## KOsCl6 [C2/c]
r2SCAN+rVV10 results
Os spin moment magnitude (with SOC): 1.56 μB

## orthorhombic CuIrMg [Imma]
r²SCAN results
Ir spin moment magnitude (with SOC): 0.20 μB
net spin magnetic moment including spin–orbit interaction: 0.20 μB per formula unit

## orthorhombic Ir4RuNi [Pmmm]
r²SCAN results
Ni spin moment magnitude (with SOC): 0.00 μB

## tetragonal IrRh4Cr3 [I4/mmm]
r²SCAN results
Rh spin moment magnitude (with SOC): 0.21 μB
Ir spin moment magnitude (with SOC): 0.51 μB